Within MACE-MPA-0 (machine-learned potential), monoclinic Ag2Ba4Pt (space group C2/m, #12) is found to have a lowest zone-center optical phonon frequency (negative if imaginary) of 38.49 cm⁻¹. Ba4CaF10 (space group I4/m) was studied in PET-MAD-S 1.6 (machine-learned potential), where its lowest zone-center optical phonon frequency (negative if imaginary) equals 88.98 cm⁻¹. Within DFT-PBEsol, Zr3Mn2Au (space group P4/mmm) is found to have a lowest zone-center optical phonon frequency (negative if imaginary) of 47.35 cm⁻¹. tetragonal AlGe2Pd7 (space group I4/mmm, #139) was studied in DFT-PBEsol, where its lowest zone-center optical phonon frequency (negative if imaginary) equals 80.69 cm⁻¹. hexagonal ordered Li3As0.5Sb0.5 (space group P-6m2, #187) was studied in SevenNet-0 (machine-learned potential), where its lowest zone-center optical phonon frequency (negative if imaginary) equals 57.72 cm⁻¹. tetragonal IrPt8 (space group I4/mmm, #139) was studied in PET-MAD-S 1.6 (machine-learned potential), where its lowest zone-center optical phonon frequency (negative if imaginary) equals 85.31 cm⁻¹. orthorhombic At3La (space group Cmcm, #63) was studied in rVV10, where its lowest zone-center optical phonon frequency (negative if imaginary) equals 33.91 cm⁻¹. Within rVV10, monoclinic CoFeTe4 (space group P2/m, #10) is found to have a lowest zone-center optical phonon frequency (negative if imaginary) of 65.25 cm⁻¹.